Within GGA-PBEsol, an intermetallic LaRhSn3(100) slab (I4mm) (7.1 Å film) (remark: doubtful) is found to have a mean density of states in a window of roughly ±0.2 eV centred on E_F of 0.530 states/eV per atom.

ZrWCoSi2 (zirconium tungsten cobalt silicide) (I-4m2) was studied in rVV10, where its net magnetization equals 0.2 Bohr magnetons per atom.

Within r²SCAN, CoF2 (Pa-3) (remark: not the ground state) is found to have a lattice parameter a of 4.995 angstrom.

Within SevenNet-0 (machine-learned potential), Cu2BiO3 (copper bismuth oxide) (P2_1/c) is found to have a bulk modulus B of 110 GPa.

A neutral vacant palladium site (Va_{Pd}) in intermetallic PdAu2In (P4/mmm) (32-atom cell) was studied in GGA-PBEsol, where its mean density of states in a window of roughly ±0.4 eV centred on E_F equals 0.386 states/eV per atom.

Pt2Co4Ni3IrAl10 (Cm) was studied in GGA-PBEsol, where its formation enthalpy equals -0.7 eV/atom.

A sheet of BiTeSe4 (P2/m) (1 layer) was studied in optB86b-vdW, where its mean density of states in a window of roughly ±0.2 eV centred on E_F equals 0.561 states/eV per atom.

Within GGA-PBEsol, a slab model of the (110) surface of intermetallic MgPd2Cu (about 11 Å thick, with Mn for the outermost Cu) is found to have an electron work function of 4.4 eV.

Within GGA-PBEsol, an intermetallic RhCoPt2(11-20) slab (R-3m) (6.7 Å film) is found to have a net magnetization of 0.6 Bohr magnetons per atom.

Within HSE, a ZrHf2CN2(100) slab (Immm) (9.7 Å film) is found to have an electron work function of 2.8 eV.

Within HSE, neutral antisite zinc on the scandium sublattice (Zn_{Sc}) in intermetallic Sc3Co2Zn3 (P-62m) (24-atom cell, from the pure elements) (remark: doubtful: it includes the strain energy of another functional's geometry) is found to have a ΔE_f of 1.1 eV.

Within GGA-PBEsol, a neutral vacant lead site (Va_{Pb}) in RbPbAs (rubidium lead arsenide) (P6_3mc) (24-atom cell) (remark: doubtful: the moment doesn't fit the electron count, so bands are partly filled on this k-mesh) is found to have a total magnetization of the cell of 0.878 μB and a largest atomic spin magnetic moment of 0.188 μB.